When MgTaPd14 (P4/mmm) is calculated with r²SCAN, the cell volume per atom is 15.1 Å3/atom.